OH-terminated α-cristobalite SiO$_2$(101) with 4.9 single Si-OH groups per nm², band of the Si-O stretch of OH bonded to Hf and Si (one mode per cell) at the reacting site after the step O-HfCl3* + tBuOH → O-HfCl2(OtBu)* + HCl (earlier: HfCl4 binds at O-H and loses Cl as HCl), 1.6 nm² per periodic cell / rev-vdW-DF2 (remark: not checked against measurements; the product may have lower forms) / surface-normal component of the infrared intensity per cell 48 km/mol
•Si≡Si_2O centre near the interface of Si(001)/SiO$_2$/La:HfO$_2$, 0.5 Å into the Si from interface 1, the upper (001) face of Si against SiO2, total charge +1, reaction: Si-H → bare Si + H in a nearby bond / HSE06 + transition-state theory with a kT/h prefactor (remark: one path at one site in one model; this method missed its lab check) / log10(k$_{reverse}$ [s⁻¹]) at 125 °C, incl. ZPE 6.5 / log10(k$_{reverse}$ [s⁻¹]) at 400 °C, incl. ZPE 9.4
elementary step MoOBr* → MoBr* + O* on Si-terminated MoSi$_2$(10$\bar{1}$1) (hexagonal phase) / rev-vdW-DF2 (remark: this method puts whole depositions too far uphill) / Δ$_r$E for separately adsorbed species 0.04 eV
interstitial H in amorphous In-W-O with an In/W atomic ratio of 5/1, independent structural model 1 with 165 atoms / HSE06 + transition-state theory with r2SCAN prefactors (remark: a learned potential made the glass; the activation energy is too high, to judge by measurements on In-Ga-Zn oxides) / log10 D (cm²/s) at 100 °C, q = +1 -19.0 / log10 D (cm²/s) at 200 °C, q = +1 -15.3 / log10 D (cm²/s) at 300 °C, q = +1 -12.8 / log10 D (cm²/s) at 400 °C, q = +1 -11.1
pristine ($\bar{1}$11) facet of m-ZrO$_2$, C atom (bonded to 3 H and C; one of 4 alike) of intact adsorbed SiH2(NEt2)2, adsorption density 0.75 nm⁻² / HSE06 ΔSCF on r2SCAN+rVV10 geometries (remark: not checked against measurements) / C 1s binding energy shift vs. C bonded to 3 H and C in gas-phase BDEAS -0.43 eV
hydroxyl-covered wurtzite-type ZnO(0001) bearing 5.6 bridge-bonded OH groups per square nanometer, C atom (in C6H6N; bonded to H and 2 C; one of 5 alike) of the adsorbed product of the step OH* + aniline → NHPh* + H2O, adsorption density 0.92 nm⁻² / r2SCAN ΔSCF on r2SCAN+rVV10 geometries (remark: not checked against measurements; the slab has an unscreened polarization field; the product may have lower forms) / core-level C 1s binding-energy shift (relative to C bonded to H and 2 C in gaseous aniline, C-C 1.39 to 1.40 Å) -2.42 eV / initial-state part of the C 1s shift (relative to C bonded to H and 2 C in gaseous aniline, C-C 1.39 to 1.40 Å) -1.10 eV / final-state (screening) part of the C 1s shift (relative to C bonded to H and 2 C in gaseous aniline, C-C 1.39 to 1.40 Å) -1.32 eV
HCOOH(ads) → HCOO(ads) + H(ads) on Ir(111) with 1.9 nm⁻² of preadsorbed hexafluoroacetylacetonate, 1.61 nm² cell, hfac: hexafluoroacetylacetonate / rev-vdW-DF2 (remark: not checked against measurements) / Δ$_r$E for separately adsorbed species -0.60 eV
an O vacancy in amorphous In-Sn oxide (In:Sn = 1:1), Fermi level at the conduction band minimum, against ½O2 / DD-PBE0 (remark: a learned potential made the glass; not checked against measurements) / σ(E$_f$) over sites, q = +2 0.70 eV